Calculated properties

We ran r2SCAN on LuTaTc2 in P4/mmm and found that its net magnetic moment is 0.0 μB per atom. We ran r2SCAN on Ca4Bi2O7 in P2 and found that its net magnetic moment is 0.0 μB per atom. When cubic CeIr3B (cerium iridium boride) in Pm-3m is calculated with PBE, the net magnetic moment is 0.0 μB per atom. We ran r2SCAN on trigonal ZnBe5N4 (zinc beryllium nitride) in P3m1 and found that its net magnetic moment is 0.0 μB per atom. We ran r2SCAN on Ni2ZnGe in Fm-3m and found that its net magnetic moment is 0.0 μB per atom. When Pd5CuBi2 in Pmma is calculated with r2SCAN, the net magnetic moment is 0.0 μB per atom. When tetragonal Sr2GaOsO6 (strontium gallium osmium oxide) in P4/mmm is calculated with HSE06, the net magnetic moment is 0.0 μB per atom. We ran r2SCAN on monoclinic Sr2CoAlO5 (strontium cobalt aluminum oxide) in Cc and found that its net magnetic moment is 0.0 μB per atom. We ran r2SCAN+U on trigonal Ra2MnCl6 (radium manganese chloride) in P-3 and found that its net magnetic moment is 0.0 μB per atom. When tetragonal NaMgAs (sodium magnesium arsenide) in P4/nmm is calculated with HSE06, the net magnetic moment is 0.0 μB per atom. When orthorhombic KGaH4 (potassium gallium hydride) in Cmcm is calculated with r2SCAN, the net magnetic moment is 0.0 μB per atom. When tetragonal Be4BP in I41/amd is calculated with r2SCAN, the net magnetic moment is 0.0 μB per atom.